Calculated properties

AlAgSiTe4 in I-4, tetragonal was studied in HSE06, where its computed widest gap near the Fermi level equals 1.948 eV and its computed gap between filled and empty levels equals 1.948 eV.
An indium substitutional on lead in PbClBr in Pnma, orthorhombic (sublattice concentration 1/8) was studied in HISS, where its computed widest gap near the Fermi level equals 1.683 eV, its computed gap between filled and empty levels equals 1.508 eV, its net spin moment of the cell equals 1 μB and its largest spin moment on one atom equals 0.397 μB.
An oxygen substitutional on fluorine (site 3 of 4) in chromium pentafluoride in Pbcm, orthorhombic (sublattice concentration 1/20) was studied in B1WC (remark: doubtful), where its computed widest gap near the Fermi level equals 2.337 eV.
Within HSE06, Ga2Se2Te in I4_1md, tetragonal is found to have a computed widest gap near the Fermi level of 2.636 eV and a computed gap between filled and empty levels of 2.636 eV.